compound & space group & theory & cell volume per atom [Å3/atom] \\
\hline
MoNb & Pm-3m & GGA-PBEsol & 16.3 \\